Task: estimate the DFT-r2SCAN result for an O atom (bonded to 2 In and 1 Ga; 3.62 Å from the defect) at an O vacancy holding two H (charge 0; as two H on metals; the missing O was bonded to 1 In and 2 Ga; nearest metals In at 1.9 Å, Ga at 2.0 Å, Ga at 2.5 Å, Ga at 3.2 Å and Ga at 3.6 Å) in amorphous InGaZnO_x (In/Ga/Zn molar ratio 2/3/1) (remark: such values missed their lab check; a learned potential made the glass; includes a lasting rearrangement of the glass).
Answer: nuclear quadrupole coupling constant C_Q of ¹⁷O 5.76 MHz and ηQ 0.48

Q: What does r²SCAN on HSE06 geometries give for the point defect Mo_Ga in β-Ga₂O₃ (charge 0, spin 3/2, on the Ga site with 6 O at a mean 2.00 Å, about Cs symmetry, nucleus: Ga with 4 O at 1.82 to 1.86 Å, 3.37 Å from the atom with the most spin, mean of 2 alike)?
A: The ⁶⁹Ga quadrupolar coupling constant CQ is 14.1 MHz and the spin density integrated over the atom's Voronoi cell is 0.006 electrons.

Q: What does RPBE on rescaled r²SCAN geometries give for cleavage fracture on (110) planes in cubic VC (#225) (cut between atomic planes 1.47 Å apart, with V and C outermost on both sides) (remark: not checked against measurements)?
A: The maximum traction under rigid separation (estimated at the r2SCAN peak-traction opening) is 47.7 GPa.

Task: estimate the PBEsol ΔSCF on r²SCAN+rVV10 geometries result for a surface O atom (bonded to Si, and to Sb of the adsorbate; 0.4 Å below the adsorbate-free surface's top heavy atom) beside the adsorbed product of the step O-SbCl2* + Se(SiMe3)2 → O-SbCl(Se(SiMe3))* + SiMe3Cl (earlier: SbCl3 binds at O-H and loses Cl as HCl) on (101) surface of α-cristobalite SiO₂ with a single-silanol density of 4.9 nm⁻² (coverage 0.61 per nm²) (remark: its lab check passed, but had no case like this; the product may have lower forms; less sure, as electrons probably drifted into a level that the hole pulls down).
Answer: O 1s BE (vs. E_vac of the adsorbate-free surface, one-point calibration to experiment) 536.82 eV and binding energy offset of the oxygen 1s photoemission peak from the substrate's own peak -1.12 eV

Task: estimate the rev-vdW-DF2 result for H₂O(ads) → OH(ads) + H(ads) on Mo(110) at an I precoverage of 6.2 nm⁻² (1.12 nm² cell) (remark: not checked against measurements).
Answer: reaction energy relative to isolated adsorbed species, without coadsorbate interactions -1.11 eV

Q: What does PBE0-D3(BJ) on r²SCAN+rVV10 geometries give for the reaction Si-Si + H2S → Si-SH + H-Si of one molecule with one Si-Si bond in amorphous H₁₂Si₁₀₈ (a-Si:H, 10 at.% H) (at one 2.39 Å bond picked for a low transition state, with the attacked Si bonded to 4 Si, and the leaving Si to 4 Si at angles of 94°, 120° and 124° to the bond) (remark: a learned potential made the glass)?
A: The computed zone-centre energy gap of the cell prior to the molecule's arrival is 2.33 eV, the computed Γ-point band gap of the supercell in the pre-reaction complex is 2.23 eV, the computed supercell bandgap at the Γ point in the transition state is 2.21 eV and the computed supercell band gap at Γ in the product state is 2.27 eV.

Task: estimate the HSE06 on r²SCAN+rVV10 geometries result for Mg+Sn co-substituted rocksalt AlN (cation-site fractions: 25% Mg, 25% Sn) (stress-free, one quasi-random Al24Mg12Sn12N48 cell) (remark: not checked against measurements).
Answer: valence-band-edge shift from the wurtzite phase, referenced to the anions -0.41 eV and lowest unoccupied level relative to that of the wurtzite phase, aligned at the anions 1.44 eV

Q: What does rev-vdW-DF2 give for an ordered monolayer of the sulfonic acid C12H26O3S (R-SO3H → RSO3* + ½ H2, R = dodecyl) on bare Ir(111) (5.24 molecules per nm², 1 per cell)?
A: The number of tail bonds in the gauche conformation is 0 per cell, the average number of bonds formed with the substrate is 3 per molecule and the average O–Ir bond length (molecule–surface) is 2.28 Å.